[PBEsol on HSE06 geometries] alpha-quartz germanium(IV) oxide (P3_121), defect pair of H in an interstitial position and an Al-for-Ge substitution (H_i–Al_Ge), charge +1, spin 1/2, about C1 symmetry, nucleus: Ge with 4 O at 1.73 to 1.74 Å, 3.56 Å from the atom with the most spin (remark: HSE06, which gave the structure, may spread the hole too far): CQ(⁷³Ge) = -7.44 MHz, net unpaired spin inside the atomic Voronoi polyhedron = -0.002 electrons